DFT results

Ni₂RhPt (I4/mmm) was studied in DFT (r2SCAN), where its formation energy per atom equals -0.1 eV atom⁻¹.
Sc₄InBiO (Cmcm) was studied in DFT (r2SCAN), where its formation energy per atom equals -1.3 eV atom⁻¹.
Mg₂Pt₃In₂ (R3̄m) was studied in DFT (r2SCAN), where its formation energy per atom equals -0.7 eV atom⁻¹.
CeYP₂ (R3̄m) was studied in DFT (r2SCAN), where its formation energy per atom equals -1.8 eV atom⁻¹.
Within DFT (r2SCAN), Sr6Mg2In (Fmmm) is found to have a formation energy per atom of -0.2 eV atom⁻¹.
Gd₄CoCl₅ (C2/m) was studied in r²SCAN+rVV10, where its formation energy per atom equals -1.9 eV atom⁻¹.
C₁₅H₁₈O₄S (P1̄) was studied in r²SCAN+rVV10, where its formation energy per atom equals -0.2 eV atom⁻¹.
Within DFT (r2SCAN), La3Ni7Si4 (C2/m) is found to have a formation energy per atom of -0.6 eV atom⁻¹.
Fe₅Co₃ (Imm2) was studied in DFT (r2SCAN), where its formation energy per atom equals -0.2 eV atom⁻¹.
Within r²SCAN+rVV10, Cs₄AuSF (I4mm) is found to have a formation energy per atom of -1.4 eV atom⁻¹.
Within DFT (r2SCAN), NaBa₂AgO₄ (P4/mmm) is found to have a formation energy per atom of -1.9 eV atom⁻¹.
Within DFT (r2SCAN), MoRu₆Ga₅ (Immm) is found to have a formation energy per atom of -0.3 eV atom⁻¹.